Simulation summary

Calculations on AgCuScAlS$_{4}$ [No. 82] with AM05+U yield a hole eff. mass (directional harmonic avg.) of 1.087 m_e. With DFT-HSE06, we obtain for TaRuPtCu [Pmmm] a theoretical bandgap energy of 0.00 eV.